First-principles data

Q: What does DFT-PBE give for Fe₂LaCaO₆ (space group Fm3̄m)?
A: The formation energy is -2.19 eV per atom.

Task: estimate the DFT-PBE result for Al₃As₂Sb (space group I4̄m2).
Answer: bulk modulus 60 GPa